Computed values

formula	space group	theory	calculated least direct gap [eV]
CaGe3Si4	P-3m1	r2SCAN	0.78
Li3SnSb3Te7	R3	HSE06	0.99